{"compound": "CHCHCHCCCHO adsorbed on the Mo (110) facet", "method": "rev-vdW-DF2", "shortest adsorbate-to-substrate C–Mo bond distance [Å]": 2.10, "shortest adsorbate-to-substrate H–Mo bond distance [Å]": 2.01, "shortest adsorbate-to-substrate O–Mo bond distance [Å]": 2.16, "intra-adsorbate C–H bond length [Å]": 1.16, "largest C-C bond length inside the adsorbate [Å]": 1.44, "intra-adsorbate C–O bond length [Å]": 1.41}